At the transition-state theory on RPBE with r2SCAN+rVV10's prefactor level, a single Ni adatom at a close-packed step of Ag(100) (remark: the same calculation in r2SCAN+rVV10 missed its lab check on barriers; the adatom is metastable, as it's lower once it enters or rearranges the surface; functionals disagree on its spin; the prefactor is assumed, and may be tenfold off) shows a rate per path of descending the step by exchange (25 °C) of 1.3e+09 s⁻¹, a rate per path of descending the step by exchange (100 °C) of 6.4e+09 s⁻¹, a rate per path of descending the step by exchange (250 °C) of 4.1e+10 s⁻¹ and a rate per path of descending the step by exchange (400 °C) of 1.1e+11 s⁻¹.